DFT results

Formula	Symmetry	System	experimental value	Method	Remark	Result
trigonal SrCaAu2Ga2	P-3m1	+0.75% uniaxial strain along [1-100]	-	SevenNet-0 (machine-learned potential)	-	softest optical mode frequency at q = 0 (negative if unstable) 42.51 cm-1
tetragonal Y2AsN	P4/mmm	-	-	DFT-r2SCAN	-	softest optical mode frequency at q = 0 (negative if unstable) -187.2 cm-1
cupric molybdate-III	P-1	-1.5% biaxial strain in the (010) plane	-	DFT-r2SCAN	not the ground state	softest optical mode frequency at q = 0 (negative if unstable) 111.2 cm-1
rhombohedral BeHg3S2Te2	R3m	-	-	DFT-r2SCAN	-	softest optical mode frequency at q = 0 (negative if unstable) 10.89 cm-1
orthorhombic Mo3WN2	Pmm2	-1% uniaxial strain along [001]	-	PET-OMat-S (machine-learned potential)	-	softest optical mode frequency at q = 0 (negative if unstable) 109.1 cm-1
3R-silver indium oxide	-	-	-	HSEsol	-	softest optical mode frequency at q = 0 (negative if unstable) 84.36 cm-1
tetragonal Li3BiS4	I-42m	-	-	PET-OMAD-S (machine-learned potential)	-	softest optical mode frequency at q = 0 (negative if unstable) 98.86 cm-1
trigonal LuBiO2S	P3m1	-	-	PET-OMAD-S (machine-learned potential)	-	softest optical mode frequency at q = 0 (negative if unstable) 81.35 cm-1; isotropic average of the lattice thermal conductivity tensor at 300 K 3.704 W/m·K; lattice thermal conductivity κ_⊥ (normal to c) at 300 K 4.030 W/m·K; phonon thermal conductivity along the c-axis at 300 K 3.053 W/m·K; directionally averaged lattice thermal conductivity at 300 K without isotope scattering 3.707 W/m·K
rhombohedral LaPdCuZn	R3m	-1.2% biaxial strain in the (11-20) plane	-	DFT-HSE06	-	softest optical mode frequency at q = 0 (negative if unstable) 82.65 cm-1
tetragonal ScSnTe	P4/nmm	+1% biaxial strain in the (001) plane, other dimensions held	-	DFT (LDA)	-	softest optical mode frequency at q = 0 (negative if unstable) 39.74 cm-1
tetragonal Sr2K2NiO2S2	I4/mmm	-	-	DFT-r2SCAN	-	softest optical mode frequency at q = 0 (negative if unstable) -65.84 cm-1
lithium niobate-type magnesium titanium trioxide	-	-1% uniaxial strain along [11-20]	unstrained MgTiO3 (geikielite (hexagonal), R-3): refractive index 2.19 (mean index)	DFT-PBEsol	-	softest optical mode frequency at q = 0 (negative if unstable) 240.8 cm-1; average ε_∞ 5.142; mean long-wavelength refractive index 2.268